Computed values

compound, system, method, maximum C-Ru-I angle [deg], angle between two Ru–I bonds [deg]
gaseous RuI2(CO)3⁻, "doublet, anion of: tricarbonyldiiodoruthenium", ωB97X-D3(BJ), 165, 92